Calculated properties

ZnGeO$_{3}$ (zinc metagermanate) (space group #62), Mo atom occupying a Ge lattice site (MoGe), 1 out of 8 by PBEsol → total spin moment per cell 1.926 μB, largest on-site spin moment 1.073 μB
Sc4RhGa3 (space group P4/mmm), (110) surface, 9.3 Å film by HSEsol (remark: doubtful: it includes the strain energy of another functional's geometry) → surface formation energy 1.48 J m⁻²
Zn$_{2}$ZrSc (space group #225) by LDA → lowest optical phonon frequency at Γ (imaginary shown as negative) 136.8 cm⁻¹
BiF3 (space group Cmcm), (110) surface, 13.7 Å film by LDA → electron affinity (EA) 3.17 eV